DFT results

crystal	symmetry	case	functional	remark	result
atomic F adsorbed on amorphous SiO2 with 4.1 F per nm²	-	adsorbate density 0.69 nm^-2	r²SCAN+rVV10	one small patch, and a learned potential made the glass; the surface is metastable, as it has a lower form; a bond of the surface opens	deformation energy of the surface 5.89 eV; interaction energy between the distorted adsorbate and distorted surface -7.60 eV; non-local van der Waals contribution to the adsorption energy 0.00 eV; change in vibrational zero-point energy (ZPE) due to adsorption 0.07 eV; highest harmonic wavenumber of the adsorbate 973 cm^-1
NH2O⁻-induced Si–Si cleavage of Si(SiH3)(OH)2-SiH3 in water (cluster model for Si)	-	3 extra explicit H2O, [etchant] = 1 M, associative pathway	ωB97M-V/SMD//B3LYP-D4	this method missed its lab check	electronic energy of the reactant complex relative to the isolated reactants -92.8 kJ/mol; electronic energy of TS1 (Si–O bond formation) relative to the isolated reactants -63.2 kJ/mol; electronic energy of INT1 (adduct) relative to the isolated reactants -77.5 kJ/mol; second-transition-state electronic energy ΔE measured from the isolated reactants (Si–Si bond scission) -63.8 kJ/mol; electronic energy of IM2 (bond cleaved, new group attached to the centre) with respect to the isolated reactants -83.8 kJ/mol; electronic energy of the third transition state (hydrogen transfer) with respect to the separated reactants -71.2 kJ/mol
antipolar orthorhombic (Pbca) ZrO2 with In on 12.5% of the cation sites and Ta on 12.5% of the cation sites	-	stress-free, one quasi-random Zr24In4Ta4O64 cell	r²SCAN+rVV10	-	effective coordination number (ECN) of In 6.8; mean In bond length 2.205 Å; effective coordination number (ECN) of Zr 6.8; mean Zr bond length 2.147 Å; effective coordination number (ECN) of Ta 6.7; mean Ta bond length 2.048 Å
amorphous SiOCN with 11 at.% H (Si40O40N18C10H14 model)	-	one H2 molecule, single-cell bottleneck in a ring containing 7 silicon, 2 nitrogen and 5 oxygen atoms, center-to-nearest-atom distance 1.76 Å in the pristine glass, closest approach 2.10 Å between H and O	r²SCAN+rVV10	the glass is a bond-switching model	hopping distance for the barrier crossing 6.1 Å; largest net atomic displacement in the glass network on barrier crossing 0.0 Å; ETS − E(shallower site) for that single hop at coarser settings 1.09 eV; barrier height of that single hop above the lower of its two minima, at coarser numerical settings 1.09 eV
isolated neutral He–Ta atom pair	-	lowest unrestricted SCF solution located	scalar-relativistic r²SCAN	-	number of unpaired electrons (nα − nβ) at r = 0.8 Å 3; number of unpaired electrons (nα − nβ) at r = 0.9 Å 3; number of unpaired electrons (nα − nβ) at r = 1 Å 3; number of unpaired electrons (nα − nβ) at r = 1.1 Å 3; number of unpaired electrons (nα − nβ) at r = 1.2 Å 3; number of unpaired electrons (nα − nβ) at r = 1.3 Å 3
rupture of the Si–Cl bond on acid (H3O⁺) hydrolysis of SiCl(OH)2-Cl in water	-	3 extra explicit H2O, [etchant] = 1 M, associative pathway	DLPNO-CCSD(T)/CBS//B3LYP-D4 plus ωB97M-V/SMD solvation	this method missed its lab check; probably too high, as the hydronium must stay beside the bond	ΔG(separated reactants → reactant complex) at 25 °C 33.4 kJ/mol; Gibbs free energy change at 25 °C from the separated reactants to transition state 1 (Si-O bond-forming step) 72.0 kJ/mol; Gibbs free energy change for forming the intermediate adduct from the separated reactants at 25 °C 64.5 kJ/mol; free-energy change from the separated reactants to the second transition state (Si–Cl bond scission accompanied by hydrogen transfer) at 25 °C 69.3 kJ/mol; G(product complex) − G(separated reactants) at 25 °C 31.8 kJ/mol
Mg-doped wurtzite AlN with 12.5% cation substitution and compensating N vacancies on 4.17% of N sites	-	unstressed, disorder represented by a single Al42Mg6N46 quasirandom cell	DFT (PBEsol)	the same calculation in r2SCAN+rVV10 missed its lab check	electromechanical coupling factor kt² 11.0 %
the reaction BH* → B* + H* on Ir(111)	-	-	RPBE//rev-vdW-DF2	-	forward barrier Ea,fwd, referenced to the adsorbed reactant 0.50 eV
gas-phase dissociative electron attachment e⁻ + GaCl3(NMe3) → GaCl2(NMe3) + Cl⁻	-	-	ωB97M-V//ωB97X-D3(BJ)	not checked against measurements	0 K thermochemical threshold energy 0.98 eV
monoclinic ZrO2	-	Cd on the Zr site (CdZr)	r²SCAN with HSE06 band edges	a further charge may be stable	most positive stable charge 0.00 e; lowest thermodynamically stable charge state -2 e
Ir1 Li1 Sn4	I4/mcm, No. 140	after r2SCAN structural relaxation	r²SCAN with spin–orbit coupling	-	product of bulk resistivity and electron mean free path for current along a, with constant mean free path 81.4 ×10⁻¹⁶ Ω m²; ρ₀λ product along c (constant mean free path approximation) 27.2 ×10⁻¹⁶ Ω m²; ρ0λ from the directionally averaged conductivity in the constant-mean-free-path approximation 48.9 ×10⁻¹⁶ Ω m²
SiHCl3 adsorbed on Mo/Si-terminated tetragonal MoSi2(110)	-	-	RPBE//rev-vdW-DF2	the same calculation in rev-vdW-DF2 missed its lab check	surface binding energy of the adsorbate, Eb (negative if bound) -0.67 eV; formation energy E_f with respect to gaseous HCl, SiH4 and H2 -2.81 eV
reactant complex for gas-phase oxidative addition of SiH2Cl2 to RhCl(PF3)2 to give Rh(SiH2Cl)Cl2(PF3)2	-	singlet spin state	ωB97X-D3(BJ)	-	entropy relative to the separated reactants at 298 K and 1 bar -174.1 J/(mol K); Cl–Si bond length (additional bond between the reactants) 2.94 Å; Mayer bond order (MBO) of the additional Cl–Si bond linking the reactants 0.18; q_Hirshfeld (first reactant fragment) -0.09 e
the reaction N2H4* + F* → NH2NH* + HF* on W(110)	-	-	harmonic transition-state theory on r²SCAN+rVV10//rev-vdW-DF2	the same calculation in rev-vdW-DF2 missed its lab check on barriers	log10 kb (s⁻¹ per site, unit coverages) at 300 °C 7.7
RuO(Me-amd)* → RuO* + Me-amd* over Ru(10-11)	-	Me-amd: N,N'-dimethylacetamidinate	rev-vdW-DF2	this method puts whole depositions too far uphill	ΔE of reaction with adsorbates at infinite separation -0.02 eV
gas-phase dissociative ionization e⁻ + Zr(SiH3)(OMe)3 → Zr(OMe)3 + SiH3⁺ + 2 e⁻	-	-	r²SCAN-D4//ωB97X-D3(BJ)	not checked against measurements	0 K thermochemical threshold energy 10.82 eV